First-principles data

1. MoSi6W2 in C2/m, #12, As_Si (next to 3 Mo, 5 Si and 2 W), 1 of 18 replaced: LAK near-Fermi-level density of states (DOS, window half-width ≈ 0.4 eV) 0.133 states/eV per atom
2. N4Ti3Zr in Pm-3m, #221, neutral Va_Zr, supercell of 32 atoms: LAK near-Fermi-level density of states (DOS, window half-width ≈ 0.4 eV) 0.400 states/eV per atom
3. Se4SnTa in P-3m1, #164, I_Se (next to 3 Sn), 1 of 16 replaced: LDA near-Fermi-level density of states (DOS, window half-width ≈ 0.4 eV) 0.435 states/eV per atom
4. Zr4Al2CS in P-3m1, P substituting for C, 1 in 4: PBE near-Fermi-level density of states (DOS, window half-width ≈ 0.4 eV) 0.458 states/eV per atom
5. CSiZr2 in Pmc21, #26, neutral H_i, supercell of 32 atoms: r2SCAN+SOC near-Fermi-level density of states (DOS, window half-width ≈ 0.4 eV) 0.298 states/eV per atom
6. BaGe2SrZn2 in P-6m2, #187: optB88-vdW near-Fermi-level density of states (DOS, window half-width ≈ 0.4 eV) 0.401 states/eV per atom
7. Ag4Al5Cu in P-6m2, #187, Cd_Ag (site 1 of 2), 8.33% Cd substitution: PBEsol near-Fermi-level density of states (DOS, window half-width ≈ 0.4 eV) 0.283 states/eV per atom
8. cubic Laves phase Be2Ta: PBEsol near-Fermi-level density of states (DOS, window half-width ≈ 0.4 eV) 0.653 states/eV per atom
9. Co2Fe5NiPt2 in P2/m, #10: PBE near-Fermi-level density of states (DOS, window half-width ≈ 0.4 eV) 0.845 states/eV per atom, degree of spin polarisation around EF -41.95 %, largest local magnetic moment (spin contribution) 2.706 μB
10. MoNb in Cmm2, #35: r2SCAN near-Fermi-level density of states (DOS, window half-width ≈ 0.4 eV) 0.700 states/eV per atom
11. WTiO4 in Pnc2, neutral Ti-on-W antisite, 24-atom cell: PW91+U near-Fermi-level density of states (DOS, window half-width ≈ 0.4 eV) 0.442 states/eV per atom
12. Ga4Ti5 in P63/mcm, #193: r2SCAN+rVV10 near-Fermi-level density of states (DOS, window half-width ≈ 0.4 eV) 0.976 states/eV per atom
13. Mg2Cu3Ag in R-3m: LDA near-Fermi-level density of states (DOS, window half-width ≈ 0.4 eV) 0.394 states/eV per atom
14. NbMo2CN2 in P3m1: r2SCAN near-Fermi-level density of states (DOS, window half-width ≈ 0.4 eV) 0.285 states/eV per atom
15. HfN6Ti3Zr2 in Cm, #8: r2SCAN+D3(BJ)-ATM near-Fermi-level density of states (DOS, window half-width ≈ 0.4 eV) 0.378 states/eV per atom
16. Ta2W2GeSi7 in Cm, Al substituting for Ge, 1 in 4: PBEsol near-Fermi-level density of states (DOS, window half-width ≈ 0.4 eV) 0.246 states/eV per atom
17. Mo3N4W in P-6m2, #187, neutral Va_N (next to 6 Mo), supercell of 32 atoms: vdW-DF near-Fermi-level density of states (DOS, window half-width ≈ 0.4 eV) 0.414 states/eV per atom
18. B1 CTi: r2SCAN near-Fermi-level density of states (DOS, window half-width ≈ 0.4 eV) 0.135 states/eV per atom
19. PtSTe in P-3m1, #164: LDA near-Fermi-level density of states (DOS, window half-width ≈ 0.4 eV) 0.435 states/eV per atom
20. CoFe4Ni2Pd in Amm2, #38, neutral Va_Pd, supercell of 32 atoms: PBEsol near-Fermi-level density of states (DOS, window half-width ≈ 0.4 eV) 1.011 states/eV per atom, degree of spin polarisation around EF -50.87 %, cell spin magnetic moment 54.88 μB, largest local magnetic moment (spin contribution) 2.710 μB
21. 4H-Ag: WC (remark: doubtful) near-Fermi-level density of states (DOS, window half-width ≈ 0.4 eV) 0.265 states/eV per atom
22. HfN4Ti3 in Pmmm, #47, P_N (site 2 of 3), 6.25% P substitution: PBEsol near-Fermi-level density of states (DOS, window half-width ≈ 0.4 eV) 0.400 states/eV per atom
23. Pt2GeSi in Pmma: PBEsol near-Fermi-level density of states (DOS, window half-width ≈ 0.4 eV) 0.184 states/eV per atom
24. B11 TiAg in P4/nmm: PBEsol near-Fermi-level density of states (DOS, window half-width ≈ 0.4 eV) 0.569 states/eV per atom